trigonal As1 Cs1 O6 Te1 (space group P312) / r²SCAN / average volume per atom 17 A^3/atom